First-principles data

Si(100)-(2×1), with one Cl on each dimer atom, surface Si atom (bonded to 3 Si, and to F of the adsorbate; 2.0 Å below the adsorbate-free surface's top heavy atom) beside reacted HfF4 (turned into ClF4Hf (with Cl from the slab, on Si)), coverage 0.85 per nm²; HSE06 ΔSCF on r²SCAN+rVV10 geometries (remark: its lab check passed, but had no case like this; other products may be lower); Si 2p3/2 core ionization energy (relative to the vacuum level of the surface with no adsorbate, calibrated using one experimental peak): 106.37 eV; Si 2p3/2 binding energy shift relative to the substrate peak: 1.30 eV
clean NiSi(010) surface (indexed in Pnma with b as the shortest axis), surface Si atom (bonded to 4 Ni and Si, and to O of the adsorbate; 0.1 Å above the adsorbate-free surface's top heavy atom) beside reacted AlMe2(OiPr) (split into C4H10AlO (on Ni and Si) and CH3 (on Si)), adsorbed at an areal density of 0.44/nm²; RPBE ΔSCF on r²SCAN+rVV10 geometries (remark: its lab check passed, but had no case like this; the thin slab distorts; the surface is metastable, as it has a lower form; other products may be lower); Si 2p3/2 core-level binding energy relative to EF (calibrated against one experimental peak): 100.09 eV; Si 2p3/2 binding energy shift relative to the substrate peak: 0.41 eV
amorphous SiO₂ surface at a coverage of 4.1 OH per nm², Si atom (in Cl3Si2; bonded to Si, and to 3 O of the surface) of the adsorbed product of the step O-H* + (O)2Si(SiCl3)Cl* → (O)3Si(SiCl3)* + HCl (earlier: Si2Cl6 binds at O-H and loses Cl as HCl, then the grafted group loses Cl as HCl to another O-H; SiCl3 = trichlorosilyl), adsorbed at an areal density of 0.69/nm²; HSE06 ΔSCF on r²SCAN+rVV10 geometries (remark: its lab check passed, but had no case like this; one small patch, and a learned potential made the glass; the surface is metastable, as it has a lower form; the product may have lower forms); Si 2p3/2 core ionization energy (relative to the vacuum level of the surface with no adsorbate, calibrated using one experimental peak): 108.87 eV; Si 2p3/2 binding energy shift relative to the substrate peak: -0.04 eV
pristine surface of amorphous InGaZnO₄, Si atom (in Cl3Si; bonded to 3 Cl, and to O of the surface) of reacted SiCl4 (split into Cl3Si (on O and Zn) and Cl (on Ga)), adsorbed at an areal density of 0.86/nm²; HSE06 ΔSCF on r²SCAN+rVV10 geometries (remark: its lab check passed, but had no case like this; one small patch, and a learned potential made the glass; other products may be lower); Si 2p3/2 core ionization energy (relative to the vacuum level of the surface with no adsorbate, calibrated using one experimental peak): 109.31 eV
amorphous Si₃N₄ slab terminated by NH₂ (4.3 nm⁻²) and NH (4.3 nm⁻²), surface Si atom (bonded to 3 N, and to N of the adsorbate; 1.3 Å below the adsorbate-free surface's top heavy atom) beside intact adsorbed Zr(NMe2)4, adsorbed at an areal density of 0.86/nm²; r²SCAN ΔSCF on r²SCAN+rVV10 geometries (remark: its lab check passed, but had no case like this; one small patch, and a learned potential made the glass; the surface is metastable, as it has a lower form; partly dissociated, with a bond stretched by over 18%; a bond of the surface opens); Si 2p3/2 core ionization energy (relative to the vacuum level of the surface with no adsorbate, calibrated using one experimental peak): 105.93 eV; Si 2p3/2 binding energy shift relative to the substrate peak: 0.70 eV; Si 2p3/2 XPS shift due to initial-state effects, measured from the substrate's own peak: 0.63 eV; core-hole screening contribution to the Si 2p3/2 BE shift relative to the substrate signal: 0.07 eV